DFT results

- intermetallic MnNi2Zn (space group Fm-3m, cubic): r²SCAN (remark: metallic, and in good metals electrons carry most of the heat) Pugh's ratio B/G 2.06, longitudinal elastic wave velocity (vl) 5.69 km s⁻¹, S-wave velocity VS 3.09 km s⁻¹, average speed of sound 3.44 km s⁻¹, θ_Debye 449 K, minimum lattice thermal conductivity κ_min 1.3 W/(m K)
- Na4AgAuAs2 (space group C2/m): r²SCAN calculated minimum vertical band gap in the presence of SOC 0.76 eV